{"formula": "In3AsS3", "sg": "Cm", "xc": "MACE-MPA-0 (machine-learned potential)", "remark": "without LO-TO splitting", "maximum zone-center phonon frequency (no LO-TO splitting) [cm⁻¹]": 327}
{"formula": "hexagonal VNi3", "sg": "P63/mmc, #194", "xc": "PET-OMat-S (machine-learned potential)", "remark": "without LO-TO splitting", "maximum zone-center phonon frequency (no LO-TO splitting) [cm⁻¹]": 289}
{"formula": "Ti2Ir2Co2CdGa", "sg": "P-4m2", "case": "on the lattice of Ti2Ir2Co2ZnGa", "xc": "PBEsol+DMFT", "largest local d moment surviving at long times in the paramagnet [μ_B]": 0.445, "maximum instantaneous local moment of a d shell [μ_B]": 1.571, "m*/m_band": 1.624}
{"formula": "monoclinic TiWAl6", "sg": "C2/m, #12", "xc": "WC", "remark": "doubtful: it includes the strain energy of another functional's geometry", "enthalpy of formation [eV per atom]": -0.3}
{"formula": "TiCuSi", "sg": "P63/mmc", "xc": "optB86b-vdW", "D(E) averaged from about 0.2 eV below to about 0.2 eV above EF [states/eV per atom]": 0.430}
{"formula": "tetragonal CaCuZn2Se4", "sg": "I-42m, #121", "xc": "PET-OMat-S (machine-learned potential)", "volume per atom [Å³/atom]": 26}
{"formula": "orthorhombic C2Cl4N3P", "sg": "Cmcm, #63", "xc": "rev-vdW-DF2", "hole effective mass (harmonic mean over directions) [m₀]": 1.653}
{"formula": "triclinic C4H5AsO4S", "sg": "P-1, #2", "xc": "r²SCAN+rVV10", "GH [GPa]": 4.28, "polycrystalline Young's modulus (Hill) [GPa]": 11.36, "Poisson's ratio from the Hill-averaged bulk and shear moduli": 0.328}
{"formula": "tetragonal BaMoS4", "sg": "I41/a, #88", "xc": "HSE06", "calculated E_gap [eV]": 1.9}
{"formula": "triclinic CdClI", "sg": "P-1, #2", "xc": "rev-vdW-DF2", "calculated E_gap [eV]": 2.3}
{"formula": "orthorhombic Nb11W", "sg": "Cmmm, #65", "xc": "HSE06", "enthalpy of formation [eV per atom]": 0.0}
{"formula": "hexagonal Y3RhPd2Ga3", "sg": "P-62m, #189", "xc": "PBEsol", "D(E) averaged from about 0.2 eV below to about 0.2 eV above EF [states/eV per atom]": 0.697}
{"formula": "Br3F", "sg": "Cmc21", "case": "at 6 GPa", "xc": "optPBE-vdW", "hole effective mass (harmonic mean over directions) [m₀]": 1.418}
{"formula": "tetragonal Ni6AlTe2", "sg": "I4mm, #107", "case": "uniaxial ε_[001] = +3%, ε⊥ = 0", "xc": "MS-PBEl", "calculated E_gap [eV]": 0.0}
{"formula": "triclinic C8H6CrSe4", "sg": "P-1, #2", "xc": "LDA", "hole effective mass (harmonic mean over directions) [m₀]": 2.091}
{"formula": "cubic CTe2", "sg": "Pa-3, #205", "xc": "r²SCAN+rVV10", "elastic constant C44 [GPa]": 3.72, "Poisson's ratio from the Hill-averaged bulk and shear moduli": 0.326}
{"formula": "tetragonal Pt5SnSb", "sg": "P4/mmm, #123", "xc": "LDA", "D(E) averaged from about 0.2 eV below to about 0.2 eV above EF [states/eV per atom]": 0.448}
{"formula": "trigonal Co3Pt2", "sg": "P-3m1, #164", "case": "(0001) biaxial strain, ε = +1.5%", "xc": "PBEsol", "unit-cell edge length a [Å]": 2.671, "length of lattice vector c [Å]": 20.89, "D_calc [g/cc]": 14.59, "mean nearest-neighbor separation [Å]": 2.509, "distance from platinum to the closest atom in its first coordination shell [Å]": 2.601, "distance from platinum to the furthest atom in its first coordination sphere [Å]": 2.871}
{"formula": "trigonal Hf3ZrC2S2", "sg": "P3m1, #156", "xc": "PBEsol", "D(E) averaged from about 0.4 eV below to about 0.4 eV above EF [states/eV per atom]": 0.199}
{"formula": "Sn6AlGa2N3", "sg": "C2/m", "xc": "GAM", "calculated E_gap [eV]": 0.0}
{"formula": "hexagonal CaCo3CuB", "sg": "P6/mmm, #191", "case": "(0001) biaxial strain, ε = -1.5%", "xc": "PBEsol", "magnetic moment [μB per atom]": 0.4}
{"formula": "rhombohedral C3I3N3", "sg": "R-3c, #167", "xc": "rVV10", "volume per atom [Å³/atom]": 21}
{"formula": "cubic HfTaF6", "sg": "Fm-3m, #225", "xc": "r2SCAN", "remark": "doubtful: a missing or small moment may come from starting with too little spin, or none", "D(E) averaged from about 0.2 eV below to about 0.2 eV above EF [states/eV per atom]": 1.116}
{"formula": "monoclinic Ag2HgSiSTe3", "sg": "Cm, #8", "xc": "mBJ", "effective mass of electrons [m₀]": 0.19}
{"formula": "orthorhombic CaMgS2", "sg": "Pmmn, #59", "xc": "MACE-MPA-0 (machine-learned potential)", "enthalpy of formation [eV per atom]": -1.6}
{"formula": "orthorhombic Zr3HfO8", "sg": "Pmm2, #25", "case": "sheared by +1.5% between the [100] and [010] axes", "xc": "PBEsol", "effective mass of electrons [m₀]": 0.78}
{"formula": "monoclinic YTeS", "sg": "Cm, #8", "case": "with the lattice vectors of YSeS", "xc": "HSE06", "calculated E_gap [eV]": 1.7}
{"formula": "orthorhombic RuAg6Pd2", "sg": "Immm, #71", "case": "with the lattice vectors of RuPd2Pt6", "xc": "PBEsol", "remark": "doubtful", "magnetic moment [μB per atom]": 0.2}
{"formula": "tetragonal CrPd6Zn", "sg": "P4/mmm, #123", "case": "parallel spins", "xc": "PBEsol", "maximum site-projected spin moment [μ_B]": 2.392, "D(E) averaged from about 0.4 eV below to about 0.4 eV above EF [states/eV per atom]": 1.049, "spin polarisation of the electronic states near the Fermi level [%]": 30.93}
{"formula": "monoclinic PtVMoS6", "sg": "Cm, #8", "case": "P = 1 GPa", "xc": "mBEEF", "D(E) averaged from about 0.2 eV below to about 0.2 eV above EF [states/eV per atom]": 0.340}
{"formula": "gray Se", "xc": "r²SCAN+D3(BJ)", "hole effective mass (harmonic mean over directions) [m₀]": 0.392, "observed": "hole mass = 1.4 m_e (trigonal, density-of-states)"}
{"formula": "monoclinic SnGeO2", "sg": "Pc, #7", "xc": "HSE06", "calculated smallest valence-to-conduction band gap at the same k-point [eV]": 2.865, "50th-percentile optical transition energy [eV]": 5.603}